Calculated properties

formula; space group; system; method; remark; result
Co₂P₂O₇ (110) surface; C2/m; 15.0-Å-thick slab; PBEsol+DMFT; -; "largest lasting moment of a d shell in the paramagnet 2.942 μB; largest instantaneous moment of a d shell 2.954 μB"
vanadium bismuth oxide VBiO₃; Pnma; -; PBEsol+DMFT; -; "largest lasting moment of a d shell in the paramagnet 1.938 μB; largest instantaneous moment of a d shell 2.139 μB"
chalcopyrite ZnSnP₂; -; zinc-site cobalt (CoZn), doped with 12.5% cobalt; PBEsol+DMFT; -; "largest lasting moment of a d shell in the paramagnet 2.585 μB; largest instantaneous moment of a d shell 2.698 μB"
CuSiO₃; Pmma; copper-site calcium (CaCu), 1 out of 8; PBEsol+DMFT; not the ground state; "largest lasting moment of a d shell in the paramagnet 0.866 μB; largest instantaneous moment of a d shell 0.940 μB"
Ag₂TeSe₄; Pbam; tellurium-site niobium (NbTe), 1 out of 4; PBEsol+DMFT; -; "largest lasting moment of a d shell in the paramagnet 0.061 μB; largest instantaneous moment of a d shell 1.702 μB"
Ta-Co-Ni compound TaCo₂Ni; R-3m; -; PBEsol+DMFT; -; "largest lasting moment of a d shell in the paramagnet 0.223 μB; largest instantaneous moment of a d shell 1.435 μB; mass enhancement of the quasiparticles 1.475"
Rb2MgCrH6; P-3m1; -; PBEsol+DMFT; -; "largest lasting moment of a d shell in the paramagnet 2.213 μB; largest instantaneous moment of a d shell 2.496 μB"
Co₇Ge₃Si; P3m1; cobalt-site nickel (NiCo) (next to 6 Co, 2 Ge and 3 Si), 1 out of 21; PBEsol+DMFT; -; "largest lasting moment of a d shell in the paramagnet 0.630 μB; largest instantaneous moment of a d shell 1.535 μB"
CoAg2Cu; R3m; (11-20) surface, 5.4 Å film; PBEsol+DMFT; -; "largest lasting moment of a d shell in the paramagnet 1.611 μB; largest instantaneous moment of a d shell 1.853 μB; mass enhancement of the quasiparticles 5.262"
Mg-Hf-Ni compound MgHf₂Ni₂; P4/mbm; -; PBEsol+DMFT; -; "largest lasting moment of a d shell in the paramagnet 0.033 μB; largest instantaneous moment of a d shell 1.030 μB; mass enhancement of the quasiparticles 1.062"
W-Co compound WCo₈; I4/mmm; cobalt-site zinc (ZnCo) (next to 10 Co and 2 W), 1 out of 24; PBEsol+DMFT; -; "largest lasting moment of a d shell in the paramagnet 0.596 μB; largest instantaneous moment of a d shell 1.573 μB"
Co-Ni-Al compound Co₂NiAl₃; P3m1; (11-20) facet, 4.0-Å-thick slab; PBEsol+DMFT; -; "largest lasting moment of a d shell in the paramagnet 1.191 μB; largest instantaneous moment of a d shell 1.694 μB; mass enhancement of the quasiparticles 2.868"